Crystal	Space group	Case	Method	Result
Pb5CdS5Se	P3m1, #156	+2% uniaxial strain along [0001], other dimensions held	MACE-MPA-0 (machine-learned potential)	ΔE vs. the undeformed cell 1.809 meV per atom; uniaxial stress (+ tensile, − compressive) 0.997 GPa
Si5C3Ge2	I-4m2	-0.8% biaxial strain in the (001) plane	GFN1-xTB (tight binding)	ΔE vs. the undeformed cell 1.660 meV per atom; average of the two in-plane principal stresses (tension taken as positive) -1.913 GPa
wurtzite ZnTe	-	+1.2% biaxial strain in the (0001) plane	PBEsol	ΔE vs. the undeformed cell 1.963 meV per atom; average of the two in-plane principal stresses (tension taken as positive) 1.236 GPa
HfSeH2	Pmn21, #31	+2% uniaxial strain along [100], other dimensions held	r2SCAN	ΔE vs. the undeformed cell 3.390 meV per atom; uniaxial stress (+ tensile, − compressive) 4.433 GPa
mercury telluride (HgTe)	P42/mnm, #136	+1.5% biaxial strain in the (001) plane, other dimensions held	PBE0	ΔE vs. the undeformed cell 3.949 meV per atom; average of the two in-plane principal stresses (tension taken as positive) 1.107 GPa
Ga2Al3N5	I4/mmm	+2.4% shear strain between [110] and [001]	PBEsol	ΔE vs. the undeformed cell 4.150 meV per atom; shear stress 6.326 GPa
TlGaSSe	P63mc, #186	+2.4% biaxial strain in the (0001) plane	PET-MAD-S 1.6+D3(BJ) (machine-learned potential)	ΔE vs. the undeformed cell 7.712 meV per atom; average of the two in-plane principal stresses (tension taken as positive) 1.921 GPa
hexagonal diamond Si	P63/mmc, #194	+3% biaxial strain in the (10-10) plane, other dimensions held	r2SCAN	ΔE vs. the undeformed cell 26.32 meV per atom; average of the two in-plane principal stresses (tension taken as positive) 6.551 GPa